indium on the aluminum site near the interface of a-Al2O3 on a-In3GaZn2O8, at a depth of 1.1 Å in amorphous Al2O3 from interface 2, 4-fold coordinated by O by HSE06 (remark: one site in one model; shallow levels aren't counted) → only stable charge state within the gap of amorphous In3GaZn2O8 0.00 e